Computed values

GaSi<sub>5</sub> (space group P-6m2, #187), on the lattice of GaAl5 / BLYP / near-Fermi-level density of states (DOS, window half-width ≈ 0.2 eV) 0.452 states/eV per atom
Al<sub>2</sub>InGa (space group P4/mmm, #123) / HSE06 (remark: doubtful) / near-Fermi-level density of states (DOS, window half-width ≈ 0.2 eV) 0.387 states/eV per atom / mean Fermi speed 11.44 10⁵ m/s